Task: estimate the GFN1-xTB (tight binding) result for HfSi5N8 in R-3m (remark: doubtful).
Answer: m_e* 2.84 m_0

Task: estimate the GGA-PBE result for Sc2Ge2Se5 in P-3m1.
Answer: m_e* 0.24 m_0

Q: What does GLLB-SC give for Li2TaNbO6 in R3 (-2% biaxial strain in the (0001) plane) (remark: doubtful: differences from other cells or methods may come from unequal k-meshes, smearings or other settings)?
A: The m_e* is 1.58 m_0.

Task: estimate the PBE+D3(BJ) result for mercury beryllium sulfide (HgBe3S4) in P3m1.
Answer: m_e* 0.35 m_0

Q: What does PBE+D3(BJ) give for zinc metasilicate in R32?
A: The m_e* is 0.31 m_0.

Task: estimate the r²SCAN result for hafnium zirconium titanium oxide (HfZr2TiO8) in I-42m (under uniaxial strain of +1.6% in the [001] direction) (remark: doubtful).
Answer: m_e* 3.06 m_0

Task: estimate the PW91 result for magnesium scandium hafnium oxide (MgSc6HfO12) in C2 ((001) plane strained biaxially by -0.5%).
Answer: m_e* 0.80 m_0

Task: estimate the LDA result for GaBP2 in P3m1 (remark: doubtful: the gap is so narrow that the bands may be inverted).
Answer: m_e* 0.32 m_0

Task: estimate the GGA-PBE result for hafnium tin oxide (Hf3SnO8) in Pmm2 (uniaxial [100] strain of +2%, laterally clamped).
Answer: m_e* 0.44 m_0

Q: What does mBJ give for Ti5SiN8 in F-43m ((001) plane strained biaxially by -2%)?
A: The m_e* is 0.42 m_0.

Task: estimate the GGA-PBE result for BeIn2P2S in P-6m2 (remark: doubtful: the gap is so narrow that the bands may be inverted).
Answer: m_e* 0.36 m_0

Task: estimate the GGA-PBEsol result for Ca4GeN4 in P2_1/c ((010) plane strained biaxially by -1.5%).
Answer: m_e* 0.36 m_0